- a bilayer of GaSe-type GaInS2 (S-Ga-In-S from the bottom) on GaSe sliding from AbbA BccB to AbbA CaaC stacking, sites lettered from the bottom, anions in capitals, strained to a common lattice: rev-vdW-DF2 (remark: not checked against measurements; sensitive to the choice of valence shells) interlayer binding energy (in AbbA BccB stacking) 15.64 meV/Å², sliding barrier (out of AbbA BccB stacking) 16.34 meV per unit cell, sliding barrier per area (out of AbbA BccB stacking) 1.335 meV/Å², sliding barrier (out of AbbA CaaC stacking) 14.59 meV per unit cell, peak interlayer shear stress (out of AbbA BccB stacking) 306 MPa
- hexagonal Ta2AlC (P63/mmc), Hf diffusion via vacancies, starting from Hf_Al + V_Al, lowest-energy pair with Hf moved to the Ta site: optB86b-vdW on r2SCAN geometries (remark: not checked against measurements; activation energies built on it missed their lab check) in-plane migration barrier, (001) plane 1.29 eV, energy of the highest solute–vacancy exchange transition state above the lowest-energy solute–vacancy pair 1.29 eV
- gaseous SnMe2F, name: fluorodimethyltin: binary-encounter-Bethe (BEB) theory on G0W0 levels//ωB97X-D3(BJ) (remark: not checked against measurements) total electron impact ionisation cross-section at 70 eV 11.5 Å², total electron impact ionisation cross-section at 100 eV 11.1 Å², total electron impact ionisation cross-section at 200 eV 8.84 Å², total electron impact ionisation cross-section at 500 eV 5.20 Å², total electron impact ionisation cross-section at 1000 eV 3.16 Å²
- H/Ru(0001) (1 ML, fcc hollow), N atom (in C8H23N2Si; bonded to 2 C and Si) of reacted SiH2(NEt2)2 (turned into C8H23N2Si (with H from the slab, on Ru)), θ = 0.63 nm⁻²: RPBE ΔSCF on r2SCAN+rVV10 geometries (remark: its lab check passed, but had no case like this; other products may be lower) N 1s BE (vs. EF, one-point calibration to experiment) 398.54 eV
- non-crystalline In–Ga–Zn oxide with [In]:[Ga]:[Zn] = 3:1:1, O atom (neighbours Ga at 1.86 Å (which has 4 O), Ga at 1.91 Å (3 O), In at 2.07 Å (5 O); 2.64 Å from the defect) at an O vacancy with one H 2.4 Å away (charge 0; as H on metal; the missing O was bonded to 3 In and 1 Ga; the metals nearest to the vacant site are Ga at 1.6 Å, In at 2.3 Å, In at 2.5 Å, In at 3.6 Å and Ga at 3.8 Å): LAK on r2SCAN geometries (remark: a learned potential made the glass; it may ionize in a larger cell; this form is never the stable one in HSE06) s contribution to the local spin moment in the PAW sphere 0.014 electrons, spin-up minus spin-down p occupancy of the atom's PAW sphere 0.056 electrons
- silicon diffusion in bulk body-centered cubic tungsten: RPBE (remark: the same calculation in r2SCAN missed its lab check) activation energy for migration of the Si–vacancy pair on W sites 1.79 eV
- In vacancy near the pseudomorphic In0.5Ga0.5As/InP(001) interface, 5.1 Å into the In0.5Ga0.5As from interface 1, at a site bonded to 4 As, Fermi level at the VBM of In0.5Ga0.5As, against tetragonal In: HISS (remark: one site in one model; a hybrid's energy for a metal is a doubtful reference; not checked against measurements) defect formation energy E_f for q = -1 4.63 eV, defect formation energy E_f for q = -2 5.16 eV, defect formation energy E_f for q = -3 5.96 eV
- a shorted capacitor of wurtzite AlN (0001) between Ru(0001) electrodes, 16 cation planes thick, hcp Ru strained to fit the film, abrupt single-domain model: PBEsol on r2SCAN+rVV10 geometries (remark: not checked against measurements; sensitive to the k-mesh) out-of-plane electric field in the film (negative when opposite to the polarization) 0.4 MV/cm